DFT results

r2SCAN run on PuFe2GeC in Cmcm finished: ρλ product along the least favorable axis = 78.6 ×10⁻¹⁶ Ω m²
r2SCAN run on La2Rh3Sn in R-3m finished: ρλ product along the least favorable axis = 17.6 ×10⁻¹⁶ Ω m²
r2SCAN+rVV10 run on Cs2AgSnCl6 in I4/mmm finished: ρλ product along the least favorable axis = 62.0 ×10⁻¹⁶ Ω m²
r2SCAN run on La3AgAl2 in P4/mmm finished: ρλ product along the least favorable axis = 26.7 ×10⁻¹⁶ Ω m²
r2SCAN run on La2NiAu in Pmn2_1 finished: ρλ product along the least favorable axis = 23.9 ×10⁻¹⁶ Ω m²
r2SCAN run on Mg2TiPd8 in C2/m finished: ρλ product along the least favorable axis = 24.9 ×10⁻¹⁶ Ω m²
r2SCAN run on CaMg14Cu in Amm2 finished: ρλ product along the least favorable axis = 20.6 ×10⁻¹⁶ Ω m²
r2SCAN+U run on Pa2NpO6 in P-3m1 finished: ρλ product along the least favorable axis = 640 ×10⁻¹⁶ Ω m², degree of spin polarization of the current = 100 %
r2SCAN run on NaNiUS3 in Cmcm finished: ρλ product along the least favorable axis = 911 ×10⁻¹⁶ Ω m², degree of spin polarization of the current = 100 %
r2SCAN run on ScCuIn in P-62m finished: ρλ product along the least favorable axis = 81.2 ×10⁻¹⁶ Ω m²
r2SCAN run on Fe4Ni5Pt in C2/m finished: ρλ product along the least favorable axis = 13.0 ×10⁻¹⁶ Ω m², degree of spin polarization of the current = 74 %
r2SCAN run on Na2Sc2Bi2O in I4/mmm finished: ρλ product along the least favorable axis = 449 ×10⁻¹⁶ Ω m²
r2SCAN run on NiAuGe2 in P-3m1 finished: ρλ product along the least favorable axis = 14.7 ×10⁻¹⁶ Ω m²
r2SCAN run on Ba2In2Sn5 in P4/mmm finished: ρλ product along the least favorable axis = 21.9 ×10⁻¹⁶ Ω m²
r2SCAN run on CoFeN2 in R3m finished: ρλ product along the least favorable axis = 18.9 ×10⁻¹⁶ Ω m²
r2SCAN run on Ca3PdGa3Si2 in P-62m finished: ρλ product along the least favorable axis = 31.5 ×10⁻¹⁶ Ω m²